DFT results

Within r2SCAN molecular dynamics, the recoil ejection of SiCl from the surface of dimerized Si(100) (2×1) carrying 1.7 Cl atoms/nm² on former H sites of an adlayer of one H per dimer atom (T = 0 K, supercell area 1.18 nm², one trajectory following a 10.16 eV outward normal recoil of the whole SiCl species, with its Si atom 1.95 Å deeper than the topmost atom and 3 Si–Si bonds to the surface) is found to have a SiCl displacement along the outward normal at t = 9.44 fs of 0.52 Å, a SiCl displacement along the outward normal at t = 19.55 fs of 1.02 Å, a SiCl displacement along the outward normal at t = 32.52 fs of 1.55 Å, a SiCl displacement along the outward normal at t = 47.51 fs of 2.05 Å, a SiCl displacement along the outward normal at t = 65.11 fs of 2.54 Å and a SiCl displacement along the outward normal at t = 87.11 fs of 3.03 Å.